First-principles data

We ran DFT (r2SCAN) on monoclinic PtAu2Zn3 in No. 15 and found that its minimum platinum–zinc bond distance d_min is 2.58 Å and its minimum gold–zinc bond distance d_min is 2.65 Å.